Computed values

| compound | symmetry | case | method | remark | result | measured |
|---|---|---|---|---|---|---|
| ordered Ir3Si0.5Ge0.5 | I-42m | - | WC | - | average volume per atom 14 Å3/atom | - |
| rock-salt MgSe | Fm-3m | at 6 GPa | DFT-PBEsol | - | average volume per atom 19 Å3/atom | - |
| Tl2AgRhH6 | P-3m1 | - | evGW0@r2SCAN | - | theoretical E_g^dir 2.889 eV | - |
| ordered In0.25Al0.75P0.75As0.25 | P3m1 | on the lattice of InAl3P3Sb | DFT-PBEsol | without LO-TO splitting | highest optical phonon frequency at Γ 415 cm-1 | - |
| YZnSbO | P4/nmm | - | mBJ | - | electron effective mass 0.92 mₑ | - |
| Mg2STe | R3m | +1.5% shear strain between [1-100] and [0001] | DFT-r2SCAN | - | theoretical VBM–CBM gap 2.1 eV | - |
| FeTaCSe2 | P3m1 | - | rVV10 | - | average volume per atom 16 Å3/atom | - |
| ordered ZnSe0.4S0.4Te0.2 | Imm2 | - | PET-OMAD-S+D3(BJ) (machine-learned potential) | - | G_H 28.53 GPa; Hill-averaged Young's modulus 75.24 GPa; maximum phonon frequency at Γ (simulation cell) 332.8 cm-1; formation energy referenced to the Imm2 phases of Zn5Se4Te and Zn5S4Te 3.479 meV/atom; Poisson's ratio (Voigt–Reuss–Hill average) 0.319; v_L (polycrystal) 4.513 km s⁻¹ | - |
| HfAs | R3m | - | DFT-r2SCAN | - | mean density of states in a window of roughly ±0.2 eV centred on E_F 0.194 states/eV per atom; direction-averaged Drude plasma frequency 1.594 eV; Drude plasma frequency for light polarized in the basal plane 1.667 eV; Drude plasma energy ħω_p along the c axis 1.438 eV; ρ_0λ averaged over transport directions 69.22 10⁻¹⁶ Ω m²; ρ_0λ within the basal plane 62.15 10⁻¹⁶ Ω m² | - |
| Li4AgCl5 | R3m | -2% uniaxial strain along [1-100] | r2SCAN+D4 | - | energy relative to the unstrained structure 0.508 meV/atom; uniaxial stress (tension positive) -0.368 GPa | - |
| Mg2Y | I4/mmm | - | optB88-vdW | - | Θ_D (elastic) 311.1 K | - |
| Mg2YCo2 | I4/mmm | - | DFT-r2SCAN | - | average volume per atom 19 Å3/atom | - |
| HfVInN | P-3m1 | - | DFT-HSE06 | - | average volume per atom 15 Å3/atom | - |
| YNi2Ga4 | I4/mmm | - | DFT-PBEsol | doubtful | ρ_ph(300 K) in the ab plane 39.85 μΩ-cm | - |
| SrInGaSnO6 | R3 | - | MACE-MPA-0 (machine-learned potential) | - | frequency of the lowest Γ-point optical mode (negative values denote imaginary frequencies) 115.1 cm-1 | - |
| cubic Ca2Sn | Fm-3m | +2% uniaxial strain along [001], other dimensions held | DFT-PBEsol | - | theoretical E_g^dir 0.605 eV | unstrained Ca2Sn (PbCl2 type, Pnma): band gap = 0.9 eV |
| Ti4InGeC2 | P-6m2 | - | DFT-r2SCAN | - | room-temperature resistivity 20 μΩ-cm | - |
| Y2ZnSb4 | P-4m2 | - | DFT-r2SCAN | - | average volume per atom 26 Å3/atom | - |
| SrCa2O3 | P-3m1 | - | DFT (LDA) | - | electron effective mass 0.52 mₑ | - |
| LaIrSiC | P4/nmm | - | DFT-r2SCAN | - | calculated density 8.895 g/cm^3; average nearest-neighbour interatomic distance 2.131 angstrom; length of lattice vector a 4.028 angstrom; cell length c 8.541 angstrom; mean radius of the first coordination shell around the carbon site 1.807 angstrom | - |
| La3Te2S | P-3m1 | at 4 GPa | DFT-r2SCAN | - | room-temperature resistivity 37 μΩ-cm | - |
| TiMoSi4C6 | Pmm2 | - | HISS | - | mean density of states in a window of roughly ±0.4 eV centred on E_F 0.136 states/eV per atom | - |
| MgHf3N4 | Pm-3m | - | DFT-PBEsol | without LO-TO splitting | highest optical phonon frequency at Γ 549 cm-1 | - |
| Ce6IrO12 | R-3 | - | PBEsol+SOC | - | highest spin moment of any atom 0.437 μ_B; highest atom-resolved orbital moment m_L in absolute value 0.556 μ_B | - |